Computed values

Task: estimate the r2SCAN+rVV10 result for a shorted capacitor of wurtzite Al0.67Sc0.33N (0001) between Pt(111) electrodes (8 cation planes thick, ordered alloy with zigzag chains of the rarer cation, fcc Pt strained to fit the film, abrupt single-domain model, with 1 N removed and 1 O added for each outermost cation at its top interface, polarized away from the top interface, planes counted from the interface that the polarization points away from) (remark: not checked against measurements).
Answer: N(EF) in cation plane 1 0.018 per eV per cation, N(EF) in cation plane 2 0.0015 per eV per cation, N(EF) in cation plane 3 0.00026 per eV per cation, N(EF) in cation plane 4 5.2e-05 per eV per cation, N(EF) in cation plane 5 0.00031 per eV per cation and N(EF) in cation plane 6 0.00071 per eV per cation